{"formula": "C14H18Br2N2S2", "sg": "P-1", "xc": "r2SCAN+rVV10", "average Bader volume per C atom [Å³]": 8.8, "average Bader volume per H atom [Å³]": 7.1, "average Bader volume per N atom [Å³]": 15.6, "average Bader volume per S atom [Å³]": 23.2, "average Bader volume per Br atom [Å³]": 33.0}
{"formula": "zirconium silicon selenide", "sg": "P4/nmm", "xc": "r2SCAN meta-GGA", "average Bader volume per Zr atom [Å³]": 13.6, "average Bader volume per Si atom [Å³]": 18.0, "average Bader volume per Se atom [Å³]": 25.1}
{"formula": "La2TiN3", "sg": "C2/c", "xc": "r2SCAN meta-GGA", "average Bader volume per La atom [Å³]": 20.3, "average Bader volume per Ti atom [Å³]": 8.8, "average Bader volume per N atom [Å³]": 15.7}
{"formula": "Cs4TlCa3Br12", "sg": "Im-3m", "xc": "r2SCAN+rVV10", "average Bader volume per Cs atom [Å³]": 42.3, "average Bader volume per Tl atom [Å³]": 22.6, "average Bader volume per Ca atom [Å³]": 13.2, "average Bader volume per Br atom [Å³]": 41.9}
{"formula": "Ca2YGaTe5", "sg": "Cmc2_1", "xc": "r2SCAN+rVV10", "average Bader volume per Ca atom [Å³]": 15.6, "average Bader volume per Y atom [Å³]": 16.2, "average Bader volume per Ga atom [Å³]": 17.1, "average Bader volume per Te atom [Å³]": 42.9}
{"formula": "Fe3B7O14", "sg": "Cc", "xc": "r2SCAN+U", "average Bader volume per Fe atom [Å³]": 10.8, "average Bader volume per B atom [Å³]": 1.2, "average Bader volume per O atom [Å³]": 12.7}
{"formula": "Ca2MgIn9", "sg": "P4/mmm", "xc": "r2SCAN meta-GGA", "average Bader volume per Ca atom [Å³]": 14.6, "average Bader volume per Mg atom [Å³]": 8.0, "average Bader volume per In atom [Å³]": 29.5}
{"formula": "Rb2CuAmCl6", "sg": "C2/m", "xc": "r2SCAN+rVV10", "average Bader volume per Rb atom [Å³]": 28.6, "average Bader volume per Cu atom [Å³]": 11.5, "average Bader volume per Am atom [Å³]": 20.0, "average Bader volume per Cl atom [Å³]": 31.0}
{"formula": "BaAu2SnS4", "sg": "C222_1", "xc": "r2SCAN+rVV10", "average Bader volume per Ba atom [Å³]": 27.1, "average Bader volume per Au atom [Å³]": 25.1, "average Bader volume per Sn atom [Å³]": 17.8, "average Bader volume per S atom [Å³]": 26.7}
{"formula": "NaMnVO4", "sg": "Pnma", "xc": "r2SCAN+U", "average Bader volume per Na atom [Å³]": 8.3, "average Bader volume per Mn atom [Å³]": 10.2, "average Bader volume per V atom [Å³]": 7.5, "average Bader volume per O atom [Å³]": 15.1}
{"formula": "ZrCoAl", "sg": "Pnma", "xc": "r2SCAN meta-GGA", "average Bader volume per Zr atom [Å³]": 14.4, "average Bader volume per Co atom [Å³]": 22.9, "average Bader volume per Al atom [Å³]": 9.6}
{"formula": "Hf2Co2Pd", "sg": "P4/mbm", "xc": "r2SCAN meta-GGA", "average Bader volume per Hf atom [Å³]": 13.4, "average Bader volume per Co atom [Å³]": 15.4, "average Bader volume per Pd atom [Å³]": 20.4}
{"formula": "Cs2PdWSe4", "sg": "Fddd", "xc": "r2SCAN+rVV10", "average Bader volume per Cs atom [Å³]": 38.5, "average Bader volume per Pd atom [Å³]": 22.0, "average Bader volume per W atom [Å³]": 16.8, "average Bader volume per Se atom [Å³]": 35.6}
{"formula": "ZnF2·2H2O", "sg": "C2/m", "xc": "r2SCAN+rVV10", "average Bader volume per Zn atom [Å³]": 8.5, "average Bader volume per O atom [Å³]": 15.4, "average Bader volume per H atom [Å³]": 1.5, "average Bader volume per F atom [Å³]": 13.5}
{"formula": "YCo2Al", "sg": "Pmma", "xc": "r2SCAN meta-GGA", "average Bader volume per Y atom [Å³]": 15.9, "average Bader volume per Co atom [Å³]": 15.7, "average Bader volume per Al atom [Å³]": 19.7}
{"formula": "Mn2CrO5", "sg": "P2/c", "xc": "r2SCAN+U", "average Bader volume per Mn atom [Å³]": 7.4, "average Bader volume per Cr atom [Å³]": 7.7, "average Bader volume per O atom [Å³]": 11.5}
{"formula": "Ti3Rh2Pd3", "sg": "P-62m", "xc": "r2SCAN meta-GGA", "average Bader volume per Ti atom [Å³]": 9.6, "average Bader volume per Rh atom [Å³]": 18.5, "average Bader volume per Pd atom [Å³]": 18.6}
{"formula": "CaUP2", "sg": "R-3m", "xc": "r2SCAN meta-GGA", "average Bader volume per Ca atom [Å³]": 13.9, "average Bader volume per U atom [Å³]": 20.8, "average Bader volume per P atom [Å³]": 30.8}
{"formula": "Ni2CuAl", "sg": "Fm-3m", "xc": "r2SCAN meta-GGA", "average Bader volume per Ni atom [Å³]": 14.1, "average Bader volume per Cu atom [Å³]": 11.2, "average Bader volume per Al atom [Å³]": 5.7}
{"formula": "Cu2MoO4(SeO3)", "sg": "P2_1/c", "xc": "r2SCAN+U+rVV10", "average Bader volume per Cu atom [Å³]": 9.9, "average Bader volume per Mo atom [Å³]": 11.0, "average Bader volume per Se atom [Å³]": 13.6, "average Bader volume per O atom [Å³]": 14.6}
{"formula": "AgCrMo2O8", "sg": "P-3m1", "xc": "r2SCAN+U", "average Bader volume per Ag atom [Å³]": 18.4, "average Bader volume per Cr atom [Å³]": 7.5, "average Bader volume per Mo atom [Å³]": 10.9, "average Bader volume per O atom [Å³]": 15.7}
{"formula": "KAgHg2Cl8", "sg": "P-1", "xc": "r2SCAN+rVV10", "average Bader volume per K atom [Å³]": 21.9, "average Bader volume per Ag atom [Å³]": 15.9, "average Bader volume per Hg atom [Å³]": 23.5, "average Bader volume per Cl atom [Å³]": 31.1}
{"formula": "LaAuSbS", "sg": "R-3m", "xc": "r2SCAN+rVV10", "average Bader volume per La atom [Å³]": 22.0, "average Bader volume per Au atom [Å³]": 28.9, "average Bader volume per Sb atom [Å³]": 26.3, "average Bader volume per S atom [Å³]": 29.3}
{"formula": "Ba2Cu3AuSb4", "sg": "P-4m2", "xc": "r2SCAN meta-GGA", "average Bader volume per Ba atom [Å³]": 26.1, "average Bader volume per Cu atom [Å³]": 16.8, "average Bader volume per Au atom [Å³]": 24.9, "average Bader volume per Sb atom [Å³]": 29.1}
{"formula": "Ba2Au3InGe4", "sg": "P-4m2", "xc": "r2SCAN meta-GGA", "average Bader volume per Ba atom [Å³]": 25.6, "average Bader volume per Au atom [Å³]": 25.9, "average Bader volume per In atom [Å³]": 22.2, "average Bader volume per Ge atom [Å³]": 20.7}
{"formula": "VPS4", "sg": "P-1", "xc": "r2SCAN+rVV10", "average Bader volume per V atom [Å³]": 10.2, "average Bader volume per P atom [Å³]": 10.0, "average Bader volume per S atom [Å³]": 25.3}
{"formula": "Li4MgSeO6", "sg": "C2", "xc": "r2SCAN meta-GGA", "average Bader volume per Li atom [Å³]": 2.9, "average Bader volume per Mg atom [Å³]": 4.4, "average Bader volume per Se atom [Å³]": 6.3, "average Bader volume per O atom [Å³]": 13.5}
{"formula": "V2MnPd8", "sg": "C2/m", "xc": "r2SCAN meta-GGA", "average Bader volume per V atom [Å³]": 10.1, "average Bader volume per Mn atom [Å³]": 11.0, "average Bader volume per Pd atom [Å³]": 16.3}
{"formula": "AcMg2NbN4", "sg": "Pmn2_1", "xc": "r2SCAN meta-GGA", "average Bader volume per Mg atom [Å³]": 5.5, "average Bader volume per Ac atom [Å³]": 23.9, "average Bader volume per Nb atom [Å³]": 12.0, "average Bader volume per N atom [Å³]": 19.1}
{"formula": "Sr3Rh7Zn2", "sg": "R-3m", "xc": "r2SCAN meta-GGA", "average Bader volume per Sr atom [Å³]": 16.8, "average Bader volume per Rh atom [Å³]": 20.0, "average Bader volume per Zn atom [Å³]": 13.3}
{"formula": "KSc3Cr2O8(OH)6", "sg": "R-3m", "xc": "r2SCAN meta-GGA", "average Bader volume per K atom [Å³]": 18.9, "average Bader volume per Sc atom [Å³]": 8.4, "average Bader volume per Cr atom [Å³]": 7.3, "average Bader volume per O atom [Å³]": 16.6, "average Bader volume per H atom [Å³]": 2.1}
{"formula": "In2SnO5", "sg": "Cmcm", "xc": "r2SCAN meta-GGA", "average Bader volume per Sn atom [Å³]": 10.6, "average Bader volume per In atom [Å³]": 12.6, "average Bader volume per O atom [Å³]": 15.4}